DFT results

compound & symmetry & case & functional & remark & lowest resonant phonon-scattering frequency (sharp or broad, from the scattering phase shifts) [THz] \\
\hline
c-boron phosphide & - & C_{i} defect, q = +1, 1 unpaired spin & PBEsol (partly with r2SCAN force constants) + T-matrix & not checked against measurements; leaves out scattering by the defect's spin or reorientation; from a small supercell, whose images affect the defect strongly & 5.3 \\
3C-silicon carbide & - & Y_{Si} defect, q = +1, 2 unpaired spins & PBEsol (partly with r2SCAN force constants) + T-matrix & not checked against measurements; the defect's scattering is probably a little low; a charged defect's resonance can depend on the cell's size; leaves out scattering by the defect's spin or reorientation; from a small supercell, whose images affect the defect strongly & 2.6 \\
zinc-blende gallium arsenide & - & Au_{Ga} defect, charge state -2 & HSE06 (partly with r2SCAN force constants) + T-matrix & not checked against measurements; the defect's scattering is probably a little low; a charged defect's resonance can depend on the cell's size; from a small supercell, whose images affect the defect strongly & 1.3 \\
wurtzite aluminum nitride & - & Ba_{Al} defect, charge state -1 & PBEsol (partly with r2SCAN force constants) + T-matrix & not checked against measurements; the defect's scattering is probably a little low; a charged defect's resonance can depend on the cell's size; from a small supercell, whose images affect the defect strongly & 2.4 \\
wurtzite zinc oxide & - & Hf_{Zn} defect, charge state +2 & HSE06 (partly with r2SCAN force constants) + T-matrix & not checked against measurements; the defect's scattering is probably a little low; a charged defect's resonance can depend on the cell's size; the change in the bonds probably reaches beyond the atoms calculated & 1.6 \\
beta-silicon nitride & - & S_{N} defect, N 2c site on the threefold axis, -1 charge state & HSE06 (partly with r2SCAN force constants) + T-matrix & not checked against measurements; the defect's scattering is probably a little low; a charged defect's resonance can depend on the cell's size; this method makes the pure crystal's conductivity far too high & 5.1 \\
tetragonal rutile tin dioxide & - & As_{O} defect, charge state +3, As relaxed off-center, resembling an interstitial–vacancy pair & r2SCAN + T-matrix & not checked against measurements; the defect's scattering is probably a little low; a charged defect's resonance can depend on the cell's size & 1.9 \\
zinc-blende GeSi & F-43m & Ca on Si's site, ordered model, neutral, Ca relaxed off the site & r2SCAN + T-matrix & not checked against measurements; rough, as its electronic state depends on the k-points; the real, disordered material conducts heat much less well; rough, as an atom is too loosely held to be harmonic; sensitive to a small gap between the defect's levels & 1.1 \\
rhombohedral indium gallium zinc oxide & R3m & Hf_{Zn} defect, ordered host, defect in charge state +2 & r2SCAN + T-matrix & not checked against measurements; the defect's scattering is probably a little low; a charged defect's resonance can depend on the cell's size; the real, disordered material conducts heat much less well & 4.1 \\
cubic boron nitride & F-43m & W_{B} defect, q = +1, 2 unpaired spins & r2SCAN + T-matrix & not checked against measurements; the defect's scattering is probably a little low; a charged defect's resonance can depend on the cell's size; leaves out scattering by the defect's spin or reorientation & 3.7 \\
MgO & Fm-3m & As on Mg's site, neutral, 1 unpaired electron & PBEsol (partly with r2SCAN force constants) + T-matrix & not checked against measurements; leaves out scattering by the defect's spin or reorientation & 3.4 \\
cubic indium phosphide & F-43m & In-site vanadium, charge q = 0, 2S = 2 & PBEsol (partly with r2SCAN force constants) + T-matrix & not checked against measurements; leaves out scattering by the defect's spin or reorientation & 2.8 \\